According to transition-state theory on optB88-vdW//r²SCAN+rVV10 (no better than guessing on published processes), the initial uptake of Mo(C6H6)2 after the inhibitor aniline (100 Pa; a layer with a one-molecule gap in each cell wherever it stays) on bare (100) face of TiN vs. amorphous Al$_{2}$O$_{3}$ with 7.2 OH per nm² (P$_{prec}$ = 10 Pa) (remark: r2SCAN+rVV10 missed its lab check on sticking probabilities; first steps on ideal surfaces, not a film's selectivity; one patch of a glass that a learned potential made; the slab has a lower form; this approach missed its lab check on selectivity; uptake on TiN(100) is rough) has a log₁₀ of the uptake-rate ratio of TiN(100) to Al$_{2}$O$_{3}$ at 150 °C of 5.3.